[DFT (r2SCAN)] AgGaTe2 (R3m, #160): a = 4.477 Å, c = 21.66 Å, crystal density = 5.735 g/cm3, mean nearest-neighbour distance = 2.646 Å, minimum distance between any two atoms = 2.542 Å [measured: AgGaTe2 (chalcopyrite, I-42d): density 6.05 g/cm³ (X-ray)]
[DFT (r2SCAN)] beta-Ta2N, S replacing N (site 2 of 2), 1/9 substitution: a = 5.350 Å, c = 4.973 Å, ⟨d⟩ from the doped site to its 6 NNs = 2.339 Å, ΔV/V (per-atom volumes) = 3.118 %
[HSE06+D3] InGa2Se3 (C2/m, #12): a = 17.15 Å, b lattice parameter = 3.833 Å, c = 10.16 Å, crystal density = 5.080 g/cm3, mean nearest-neighbour distance = 2.484 Å, conventional unit cell angle β = 105.9 deg
[DFT (r2SCAN)] MoCu2Al6 (P-3m1, #164), W replacing Mo, 1/4 substitution: a = 3.954 Å, c = 10.93 Å, ⟨d⟩ from the doped site to its 8 NNs = 2.685 Å, ΔV/V (per-atom volumes) = 0.008 %
[DFT (r2SCAN)] Hf2Cr3Si (P63/mmc, #194), Zr replacing Hf, 1/12 substitution: a = 4.956 Å, c = 8.255 Å, ⟨d⟩ from the doped site to its 16 NNs = 2.960 Å, ΔV/V (per-atom volumes) = 0.165 %
[DFT (r2SCAN)] Ti4CoPt3Si4 (Pm), Pd substituting for Pt (site 2 of 3), 1 in 6: a = 6.290 Å, b lattice parameter = 3.746 Å, c = 7.258 Å, ⟨d⟩ from the doped site to its 4 NNs = 2.376 Å, ΔV/V (per-atom volumes) = -0.072 %
[DFT (r2SCAN)] Sc4Co2Au (R-3m, #166): a = 4.493 Å, c = 21.52 Å, crystal density = 6.552 g/cm3, mean nearest-neighbour distance = 2.660 Å, minimum distance between any two atoms = 2.618 Å
[DFT (r2SCAN)] Mg15Y (P-6m2, #187), In replacing Mg (site 5 of 5), 1/30 substitution: a = 6.491 Å, c = 10.25 Å, ⟨d⟩ from the doped site to its 12 NNs = 3.203 Å, ΔV/V (per-atom volumes) = -0.243 %
[DFT (r2SCAN)] A15 Mo3Ge, Sn replacing Mo, 1/24 substitution: a = 4.959 Å, ⟨d⟩ from the doped site to its 14 NNs = 2.924 Å, ΔV/V (per-atom volumes) = 1.508 %
[DFT (r2SCAN)] B2 VRu (Pm-3m, #221), Si replacing vanadium, 1/16 substitution: a = 2.981 Å, ⟨d⟩ from the doped site to its 8 NNs = 2.498 Å, ΔV/V (per-atom volumes) = -0.500 %
[hybrid DFT (HSE06)] jimboite (Mn3B2O6), Se replacing O (site 1 of 2), 1/24 substitution (remark: not the ground state): a = 4.752 Å, b lattice parameter = 5.793 Å, c = 8.771 Å, average nearest-neighbor distance at the doped site = 1.918 Å, ΔV/V (per-atom volumes) = 4.663 %
[DFT (r2SCAN)] CrRh2Sn (P4/mmm, #123), Ni replacing Cr, 1/8 substitution (remark: doubtful): a = 4.141 Å, c = 3.548 Å, ⟨d⟩ from the doped site to its 12 NNs = 2.775 Å, ΔV/V (per-atom volumes) = -0.808 %